With r2SCAN+rVV10, we obtain for RuO4 adsorbed on a full inhibitor layer of isopropanol (bound by iPrOH → C3H7O* + ½ H2; 3.8 per nm²) on bare (0001) face of ruthenium (1.57 nm² supercell) (remark: not checked against measurements; the inhibitors move aside, over an unknown barrier) an energy change on adsorption of the intact molecule (negative if bound) of -4.68 eV.

Calculations on Tc on Si's site in 4H-SiC (P63mc) (on the hexagonal site of Si, net spin 1 μB at charge 0 and 0 μB at charge -1) with r2SCAN (remark: such barriers missed their lab check, and real ones can be far lower) yield a classical e⁻ capture barrier (CCD curve crossing, q_initial = 0) of 0.17 eV and an activation barrier for capture of an electron at charge 0, Marcus model of 0.15 eV.

Calculations on Mg_i migration in polar orthorhombic hafnium dioxide (Pca2_1, no. 29) (path: the lowest for long-range travel along one line, charge +2) with r2SCAN (remark: not checked against measurements) yield a migration barrier of 2.35 eV, a ΔVm (> 0 if the migration barrier rises under compression) of -1.7 Å3, a ∂Em/∂ε_biax in the (001) plane, tensile strain positive of 53 meV/% and a strain coefficient of the migration energy under uniaxial tension along [100] of 17 meV/%.

Calculations on the reaction O-SiHMe2* + H → O-SiMe2* + H2 (hydrogen abstraction by a radical; following O-H* + SiH2Me2 → O-SiHMe2* + H2; the grafted Si is bonded to one O of the surface) on α-cristobalite SiO2(101) slab with 4.9 single Si–OH groups per square nanometer of surface (1.63 nm² supercell) with r2SCAN+rVV10 (remark: not checked against measurements; no saddle was found) yield an activation barrier (from the start of the path) of 0.00 eV and a maximum rise in energy from any state to a later one on the full reaction and desorption profile of 0.04 eV.